| formula | symmetry | case | functional | remark | CQ(¹¹⁵In) [MHz] | asymmetry of the EFG tensor | N↑ − N↓ in the atom's Voronoi cell [electrons] |
|---|---|---|---|---|---|---|---|
| GaInO4Zn | P2/m | O self-interstitial complexed with a Ga antisite on the Zn site (O_i–Ga_Zn), Ga and Zn ordered in rows, charge 0, spin 1/2, about C1 symmetry, nucleus: In with 6 O at 2.15 to 2.23 Å, 3.49 Å from the atom with the most spin | hybrid DFT (HSE06) | this charge is never the stable one | 147 | 0.50 | 0.000 |